PBEsol predicts that the band of the Mo-O stretch of O bonded to Mo (one mode per cell) at the reacting site after the step O-H* + MoOCl4 → O-MoOCl3* + HCl on hydroxylated α-Al₂O₃(0001) surface with 15.3 bridging OH groups per nm² (1.4 nm² per periodic cell) (remark: such values missed their lab check in r2SCAN+rVV10; the product may have lower forms) has an ω_harm of 990 cm⁻¹.

one-shot HSE06 on r2SCAN+rVV10 orbitals and geometries gives a freestanding HfO₂ membrane with (001) faces and 2 cation layers, derived from the polar oIII polymorph (Pca2_1) (bulk polarization along c, 1×2 supercell, transfer of 1 O²⁻ per 52 Å² cell to the positive termination from the negative one, polarity assigned as cleaved) (remark: not checked against measurements) a bulk energy difference ΔE, parent phase minus monoclinic (P21/c) phase of 71.9 meV per cation.

LAK ΔSCF on r2SCAN geometries gives an O atom (neighbours Ga at 1.79 Å (which has 4 O), Ga at 1.82 Å (5 O); 3.53 Å from the defect) at an O vacancy holding one H (charge -1; as H on metal; the missing O was bonded to 2 Ga and 2 Zn; nearest metals Ga at 1.1 Å, Ga at 1.7 Å, Zn at 2.5 Å, Ga at 3.2 Å and Zn at 3.4 Å) in Ga-Zn-O in the amorphous phase (Ga:Zn at. ratio 2:1) (remark: not checked against measurements; a learned potential made the glass; metals trap two of the electrons, and in HSE06 such forms are almost never as stable as charge +1; includes a lasting rearrangement of the glass; without the cell's charged background, about 0.2 eV higher per unit of positive charge) an O 1s core-level binding energy shift relative to the O average in the defect-free film of -0.97 eV.

optB86b-vdW gives bilayer α-In₂Se₃ (tetrahedral sides facing each other) sliding from AcBbA BcCaB to AcBbA CaAbC stacking (anion sites in capitals, lowest plane first, at a biaxial strain of +1%) (remark: not checked against measurements; a layer's own planes slip at some shifts, so it may keep its form only by symmetry; sensitive to the choice of valence shells) a line energy of a shear domain wall in the Frenkel-Kontorova model of 0.657 eV/nm, a γ_DW (tensile, Frenkel-Kontorova) of 1.179 eV/nm and a FK-model width of a tensile domain boundary of 5.93 nm.

r²SCAN gives Li on Co's site in CoSi2 in Fm-3m (rich limits set by the pure elements or spontaneous vacancies, ignoring other compounds) (remark: not checked against measurements) an E_sol(Li), Co-rich, μ_Li = E_bulk(Li) of 2.30 eV and an E_sol(Li), Si-rich, μ_Li = E_bulk(Li) of 1.07 eV.

RPBE//rev-vdW-DF2 predicts that c-C5H5(a) → c-[CCHCHCHCH](a) + H(a) on Rh(211) has an energy barrier for the surface reaction from the adsorbed initial state of 1.18 eV.

HSE06 on r2SCAN geometries gives an O atom (neighbours Ga at 1.80 Å (which has 4 O), Zn at 1.94 Å (5 O), Zn at 1.95 Å (4 O); 2.33 Å from the defect) at interstitial H (charge 0; as H on metal; nearest metals Zn at 1.9 Å, Zn at 2.5 Å, Ga at 2.5 Å, Zn at 2.7 Å and Ga at 3.0 Å) in amorphous In-Ga-Zn oxide (In:Ga:Zn = 1:3:2) (remark: a learned potential made the glass; the structure isn't a minimum in HSE06; this form is never the stable one in HSE06) an isotropic ¹⁷O hyperfine constant a_iso of -21.5 MHz, a smallest-magnitude principal component of the oxygen-17 hyperfine interaction of -3.2 MHz, a ¹⁷O hyperfine coupling A_yy (intermediate-magnitude principal value) of -3.7 MHz and a largest-magnitude principal value of the ¹⁷O hyperfine tensor of -57.5 MHz.

vdW-DF2 gives Hf(MeCp)2Me(OMe) adsorbed on bare Ru(0001) (coverage 0.63 per nm², intact) (remark: the same calculation in r2SCAN+rVV10 missed its lab check; partly dissociated, with a bond stretched by over 18%; at best metastable, as a reacted form is lower in r2SCAN+rVV10) an adsorption energy E_ads (negative = exothermic) of -0.81 eV.

harmonic transition-state theory on rev-vdW-DF2 gives CNH(ads) → CN(ads) + H(ads) on NiAl(110) with mixed Al/Ni termination (remark: this method missed its lab check on barriers) a log10 k_f(200 °C) in s⁻¹ of 4.9, a log10 k_f(300 °C) in s⁻¹ of 6.4, a log10 k_f(400 °C) in s⁻¹ of 7.5 and a log₁₀(k_−1/s⁻¹), reverse step, per site with θ = 1 for each reacting adsorbate, T = 300 °C of 4.1.

r2SCAN+rVV10 gives Ga-substituted polar orthorhombic Hf₀.₅Zr₀.₅O₂ with Ga on 6.25% of cation sites and 1.56% of the O sites vacant to compensate it (coherently strained (001) film, 0% biaxial, disorder represented by one Hf₁₅Zr₁₅Ga₂O₆₃ quasirandom cell, single ferroelectric domain, 1-axis long, 3-axis parallel to the fluorite-referenced polarization) (remark: not checked against measurements) a stiffness tensor element c44 of 76 GPa, a stiffness tensor element c55 of 69 GPa and a stiffness tensor element c66 of 108 GPa.

r2SCAN (VASP) gives substitutional N on the Si site at the (5,3) triple Shockley stacking fault on the (0001) plane in hexagonal carborundum (SiC) in #186 (4H, Zhdanov sequence running toward the Si face, q = +1, with respect to the same defect at the bulk cubic site on the polar fault's low-energy side) (remark: not checked against measurements; uncertain by about 0.01 eV from the potential step across the fault) a site energy at 0.9 Å from the fault center toward the anion face (cubic stacking) of 0.184 eV, a segregation energy in a hexagonally stacked layer 1.6 Å from the fault centre towards the cation face of 0.244 eV, a site energy at 3.5 Å from the fault center toward the anion face (cubic stacking) of 0.108 eV, a segregation energy in a cubic-stacked layer 4.1 Å from the fault centre towards the cation face of 0.174 eV and a segregation energy in a hexagonally stacked layer 14.2 Å from the fault centre towards the cation face of 0.315 eV.

transition-state theory on r2SCAN+rVV10 predicts that RuO4 adsorbed on a full inhibitor layer of (dimethylamino)dimethyl(octyl)silane (bound by SiMe2(nOct)(NMe2) + H* → SiC10H23* + C2H7N; 0.7 per nm²) on methylated amorphous SiO₂ as a model for SiOCH, with 2.8 Si–CH₃ nm⁻² and 1.4 OH nm⁻² (cell footprint 1.45 nm², gas pressure set to 10 Pa) (remark: not checked against measurements; one patch of a glass that a learned potential made; the slab may have a lower form; with estimated vibrations) has a log₁₀ of the equilibrium fractional surface coverage of the undissociated molecule at 250 °C, reactions excluded of -8.0.